Compound	Case	Functional	Remark	Result
perovskite phase of CaZrO3	(111) film, -2% epitaxial strain, P21/c structure	r²SCAN+rVV10	not checked against measurements	mean distance between calcium and its coordinating neighbours 2.418 Å; minimum first-shell bond length R_min of Ca 2.294 Å; Ca effective coordination number 6.3; max. Ca displacement from ideal site 0.32 Å; mean distance between zirconium and its coordinating neighbours 2.088 Å; minimum first-shell bond length R_min of Zr 2.078 Å
Sn-substituted perovskite CaTiO3 (4 Sn on Ti sites per 8 formula units)	space group P1, single quasi-random configuration, relaxed stress-free cell	r²SCAN+rVV10	not checked against measurements	mean distance between calcium and its coordinating neighbours 2.445 Å; minimum first-shell bond length R_min of Ca 2.293 Å; Ca effective coordination number 7.1; max. Ca displacement from ideal site 0.34 Å; mean distance between titanium and its coordinating neighbours 1.956 Å; minimum first-shell bond length R_min of Ti 1.861 Å
nonstoichiometric perovskite CaTiO3 missing 1 Ca and 1 O per 8-formula-unit supercell	most stable arrangement identified, P1 cell fully relaxed at 0 GPa	r²SCAN+rVV10	not checked against measurements; functionals give different space groups	mean distance between calcium and its coordinating neighbours 2.459 Å; minimum first-shell bond length R_min of Ca 2.299 Å; Ca effective coordination number 7.6; max. Ca displacement from ideal site 0.43 Å; mean distance between titanium and its coordinating neighbours 1.924 Å; minimum first-shell bond length R_min of Ti 1.822 Å
Ca-alloyed rock-salt MgO containing 2 Ca in place of Mg per 16 formula units	one quasi-random cell, stress-free, space group Fmmm	r²SCAN+rVV10	not checked against measurements	mean distance between calcium and its coordinating neighbours 2.242 Å; minimum first-shell bond length R_min of Ca 2.224 Å; Ca effective coordination number 6; max. Ca displacement from ideal site 0.02 Å; mean distance between magnesium and its coordinating neighbours 2.119 Å; minimum first-shell bond length R_min of Mg 2.021 Å
perovskite phase of CaTiO3	(001) film clamped to the lattice of SrRuO3, space group Pmn21	r²SCAN+rVV10	not checked against measurements	mean distance between calcium and its coordinating neighbours 2.490 Å; minimum first-shell bond length R_min of Ca 2.303 Å; Ca effective coordination number 7.6; max. Ca displacement from ideal site 0.28 Å; mean distance between titanium and its coordinating neighbours 1.942 Å; minimum first-shell bond length R_min of Ti 1.874 Å
perovskite CaTiO3 with 2 Hf for Ti in 8 formula units	one quasi-random cell, stress-free, space group P21	r²SCAN+rVV10	not checked against measurements	mean distance between calcium and its coordinating neighbours 2.455 Å; minimum first-shell bond length R_min of Ca 2.291 Å; Ca effective coordination number 7.3; max. Ca displacement from ideal site 0.31 Å; mean distance between hafnium and its coordinating neighbours 2.055 Å; minimum first-shell bond length R_min of Hf 2.033 Å
defect pyrochlore phase of CaTiO3	I-42d phase, no external stress	r²SCAN+rVV10	not checked against measurements; the defect-pyrochlore cell's phonons weren't tested	mean distance between calcium and its coordinating neighbours 2.424 Å; Ca effective coordination number 6; mean distance between titanium and its coordinating neighbours 1.955 Å; Ti effective coordination number 6
RP-structured Ca3Ti2O7	(001) film at -2% biaxial strain, space group Cmc21	r²SCAN+rVV10	not checked against measurements	mean distance between calcium and its coordinating neighbours 2.424 Å; minimum first-shell bond length R_min of Ca 2.284 Å; Ca effective coordination number 6.7; max. Ca displacement from ideal site 0.20 Å; mean distance between titanium and its coordinating neighbours 1.937 Å; minimum first-shell bond length R_min of Ti 1.910 Å
perovskite CaTiO3 with 1 Nb for Ti and 1 N for O in 8 formula units	lowest arrangement found, stress-free, space group P1	r²SCAN+rVV10	not checked against measurements	mean distance between calcium and its coordinating neighbours 2.464 Å; minimum first-shell bond length R_min of Ca 2.290 Å; Ca effective coordination number 7.5; max. Ca displacement from ideal site 0.29 Å; mean distance between titanium and its coordinating neighbours 1.955 Å; minimum first-shell bond length R_min of Ti 1.894 Å